Simulation summary

[r²SCAN] MnN2Cl2 in C2/m, #12, neutral nitrogen vacancy, calculated in a cell of 35 atoms (remark: not the ground state): net magnetic moment of the simulation cell (spin only) = 38 μB, largest atomic spin magnetic moment = 4.575 μB